crystal; space group; case; theory; remark; result
amorphous SiO2 surface carrying 4.1 × 10¹⁴ OH/cm²; -; gain peak (mostly the antisymmetric deformation of CH3 bonded to C) in the infrared difference spectrum (after less before, reacting groups only, field normal to the surface, 20 cm-1 line width) of the step O-H* + Si(nPr)(OMe)3 → O-Si(nPr)(OMe)2* + MeOH, 1.5 nm² cell; r²SCAN+rVV10; "such values missed their lab check in r2SCAN+rVV10; one small patch, and a learned potential made the glass; the product may have lower forms"; ω_harm 1489 1/cm
AlN(10-10) slab with a single H adsorbed on every top-layer N and a single NH2 on every top-layer Al; -; band of the N-H stretch of hydrogen-bonded NH bonded to Al and Hf (one mode per cell) at the reacting site after the step N-H* + HfCl4 → N-HfCl3* + HCl, 0.9 nm² cell; DFT (PBEsol); the product may have lower forms; ω_harm 2995 1/cm
α-Al2O3; -; (C_O–Hf_Al) defect complex, charge -1, C1 symmetry, local vibrational mode: the highest of 2; HSE06 at r²SCAN's lattice; its lab check passed, but had no case like this; harmonic vibrational wavenumber 1061 1/cm
otherwise H-terminated 4H-SiC(11-20); -; "band of the Si-H stretch of SiH bonded to three C (the higher in wavenumber of 2 such; 2 modes per cell) at the reacting site before the step SiH4(g) → SiH3* + H* (at two bonded surface atoms (bare Si and bare C)), 1.1 nm² cell"; r²SCAN+rVV10; -; "intensity-weighted band center in the harmonic approximation 2197 1/cm; anharmonic wavenumber estimated from a Morse potential 2119 1/cm; harmonic frequency of the deuterated isotopologue (D replacing H) 1580 1/cm"
gaseous ScHCl2⁻; -; doublet, anion of: dichlorohydridoscandium; ωB97X-D3(BJ); -; "harmonic vibrational frequency of mode 1 of 6 (ascending order) 89 1/cm; harmonic vibrational frequency of mode 2 of 6 (ascending order) 165 1/cm; harmonic vibrational frequency of mode 3 of 6 (ascending order) 305 1/cm; harmonic vibrational frequency of mode 4 of 6 (ascending order) 342 1/cm; harmonic vibrational frequency of mode 5 of 6 (ascending order) 448 1/cm; harmonic vibrational frequency of mode 6 of 6 (ascending order) 1329 1/cm"
otherwise hydrogen-terminated Si(110) surface; -; band of the rock of SbH2 bonded to Si (one mode per cell) at the reacting site after the step SbH3(g) → SbH2* + H* (at two bonded surface atoms (bare Si and bare Si)), 1.3 nm² cell; r²SCAN+rVV10; the product may have lower forms; "ω_harm 541 1/cm; harmonic frequency of the deuterated isotopologue (D replacing H) 405 1/cm"
gaseous ZnClBr⁺; -; doublet, cation of: bromochlorozinc; ωB97X-D3(BJ); -; "harmonic vibrational frequency of mode 1 of 4 (ascending order) 62 1/cm; harmonic vibrational frequency of mode 2 of 4 (ascending order) 68 1/cm; harmonic vibrational frequency of mode 3 of 4 (ascending order) 198 1/cm; harmonic vibrational frequency of mode 4 of 4 (ascending order) 501 1/cm"
hydroxylated monoclinic HfO2(-111) slab carrying 2.3 bridging and 2.3 terminal OH groups per square nanometer; -; "band of the bend of OH bonded to two Hf (the 2nd highest in wavenumber of 4 such; one mode per cell) at the reacting site before the step (O)2HfCl2* + H2O → (O)2HfCl(OH)* + HCl (earlier: HfCl4 binds at O-H and loses Cl as HCl, then the grafted group loses Cl as HCl to another O-H), 1.3 nm² cell"; DFT (PBEsol); such values missed their lab check in r2SCAN+rVV10; ω_harm 1076 1/cm
2H-MoS2; P63/mmc; interstitial H, 2H polytype, at the measured lattice, charge -1, Cs symmetry, local vibrational mode: the highest of 3, mainly a stretch of S-H; r2SCAN meta-GGA; rough, as the stretch pulls hard on its neighbours; "harmonic vibrational wavenumber 1809 1/cm; harmonic wavenumber with deuterium substituted for the hydrogen atom of the defect 1294 1/cm; harmonic frequency with ³⁴S substituted for ³²S at a site 1.43 Å from the defect's H 1808 1/cm"
2×1-reconstructed (100) face of germanium with one hydrogen atom chemisorbed on every dimer atom; -; "band of the rock of CH3 bonded to C (mixed with the rock of CH3 bonded to N; the highest in wavenumber of 4 such; 3 modes per cell) at the reacting site after the step Ge-H* + Hf(NEtMe)4 → Ge-Hf(NEtMe)3* + HNEtMe, 1.3 nm² cell"; r²SCAN+rVV10; the product may have lower forms; intensity-weighted band center in the harmonic approximation 1081 1/cm
gaseous MoHCl2⁺; -; triplet, cation of: dichlorohydridomolybdenum; ωB97X-D3(BJ); -; "harmonic vibrational frequency of mode 1 of 6 (ascending order) 91 1/cm; harmonic vibrational frequency of mode 2 of 6 (ascending order) 174 1/cm; harmonic vibrational frequency of mode 3 of 6 (ascending order) 476 1/cm; harmonic vibrational frequency of mode 4 of 6 (ascending order) 483 1/cm; harmonic vibrational frequency of mode 5 of 6 (ascending order) 570 1/cm; harmonic vibrational frequency of mode 6 of 6 (ascending order) 2071 1/cm"
wurtzite GaN; #186; (Li_Ga–Sn_Ga) defect complex, charge 0, C1 symmetry, local vibrational mode: the 2nd highest of 5, mainly a stretch of N-Li, in a phonon gap; PBEsol at r²SCAN's lattice; its lab check passed, but had no case like this; harmonic vibrational wavenumber 438 1/cm
Si0.5Ge0.5(100), with OH on each dimer's Si and H on its Ge, on alternate sides of the row; -; "band of the Si-O stretch of OH bonded to Si (mixed with the motion of the slab's own bonds; bend of OH bonded to Si; the higher in wavenumber of 2 such; one mode per cell), 1.2 nm² cell"; DFT (PBEsol); one random arrangement of the alloy; ω_harm 856 1/cm
adsorbate-free β-Si3N4(0001) surface; -; "band of the N-C stretch of CH2 bonded to C and N (mixed with the rock of CH3 bonded to N; rock of CH3 bonded to C; the 2nd highest in wavenumber of 3 such; 2 modes per cell) at the reacting site after the step Hf(NEtMe)4 → Hf(NEtMe)3* + NEtMe*, 1.5 nm² cell"; rev-vdW-DF2; "such values missed their lab check in r2SCAN+rVV10; the product may have lower forms"; intensity-weighted band center in the harmonic approximation 854 1/cm
gaseous NbS2⁺; -; singlet, cation of: niobium disulfide; ωB97X-D3(BJ); -; "harmonic vibrational frequency of mode 1 of 3 (ascending order) 217 1/cm; harmonic vibrational frequency of mode 2 of 3 (ascending order) 622 1/cm; harmonic vibrational frequency of mode 3 of 3 (ascending order) 638 1/cm"
C; #227; (Al_C–H_i) defect complex, charge 0, Cs symmetry, local vibrational mode: the 2nd highest of 2; r2SCAN meta-GGA; -; "harmonic vibrational wavenumber 2206 1/cm; harmonic wavenumber with deuterium substituted for the hydrogen atom of the defect 1653 1/cm; ω_harm (one ¹²C → ¹³C, 1.10 Å from defect H) 2198 1/cm"
Hf1 O4 Zr1; #7; (C_O–Mg_Hf) defect complex, polar orthorhombic phase, Hf and Zr in alternate (001) planes, charge +2, at a 3-fold site of O, C1 symmetry, local vibrational mode: the highest of 3, mainly a stretch of O-C; r2SCAN meta-GGA; its lab check passed, but had no case like this; "harmonic vibrational wavenumber 1317 1/cm; harmonic LVM frequency (defect carbon as ¹³C instead of ¹²C) 1285 1/cm; harmonic LVM frequency with one ¹⁶O located 1.30 Å from the defect C replaced by ¹⁸O 1293 1/cm"
cubic Y2O3; -; (Ge_Y–N_O) defect complex, charge +4, C1 symmetry, further mode above the host's phonon bands: the 2nd highest of 2, largest on an O with 1 Ge, 3 Y and 2 O as neighbours; r2SCAN meta-GGA; -; harmonic vibrational wavenumber 737 1/cm
gaseous RuO2H; -; name: hydridodioxoruthenium; ωB97X-D3(BJ); -; "harmonic vibrational frequency of mode 1 of 6 (ascending order) 254 1/cm; harmonic vibrational frequency of mode 2 of 6 (ascending order) 304 1/cm; harmonic vibrational frequency of mode 3 of 6 (ascending order) 720 1/cm; harmonic vibrational frequency of mode 4 of 6 (ascending order) 1040 1/cm; harmonic vibrational frequency of mode 5 of 6 (ascending order) 1072 1/cm; harmonic vibrational frequency of mode 6 of 6 (ascending order) 2152 1/cm"
wurtzite ZnO; -; C_O, charge -1, Cs symmetry, local vibrational mode: the 3rd highest of 3; PBEsol at r²SCAN's lattice; "its lab check passed, but had no case like this; may lie within the host's longitudinal optical band"; harmonic vibrational wavenumber 576 1/cm
gaseous AsI3⁻; -; doublet, anion of: arsenic triiodide; ωB97X-D3(BJ); -; "harmonic vibrational frequency of mode 1 of 6 (ascending order) 30 1/cm; harmonic vibrational frequency of mode 2 of 6 (ascending order) 58 1/cm; harmonic vibrational frequency of mode 3 of 6 (ascending order) 62 1/cm; harmonic vibrational frequency of mode 4 of 6 (ascending order) 135 1/cm; harmonic vibrational frequency of mode 5 of 6 (ascending order) 146 1/cm; harmonic vibrational frequency of mode 6 of 6 (ascending order) 252 1/cm"
InGaZnO4; P2/m; Li on Zn's site next to interstitial H, Ga and Zn ordered in rows, charge 0, C1 symmetry, local vibrational mode: the 2nd highest of 3, a bend or wag of H across its bond to O; r2SCAN meta-GGA; -; "harmonic vibrational wavenumber 1225 1/cm; harmonic wavenumber with deuterium substituted for the hydrogen atom of the defect 893 1/cm; harmonic mode frequency ω (defect Li as ⁶Li instead of ⁷Li) 1229 1/cm"
pristine Ru(0001); -; "band of the C-H stretch of CH bonded to two C and Ru (the higher in wavenumber of 2 such; 3 modes per cell) at the reacting site after the step aniline → NHPh* + H* (aniline dissociates at a bond to H), 1.0 nm² cell"; r²SCAN+rVV10; "such values missed their lab check in r2SCAN+rVV10; the product may have lower forms"; "intensity-weighted band center in the harmonic approximation 3133 1/cm; anharmonic wavenumber estimated from a Morse potential 3002 1/cm; harmonic frequency of the deuterated isotopologue (D replacing H) 2312 1/cm"
gaseous SnOF⁻; -; singlet, anion of: fluorooxotin; ωB97X-D3(BJ); -; "harmonic vibrational frequency of mode 1 of 3 (ascending order) 210 1/cm; harmonic vibrational frequency of mode 2 of 3 (ascending order) 448 1/cm; harmonic vibrational frequency of mode 3 of 3 (ascending order) 798 1/cm"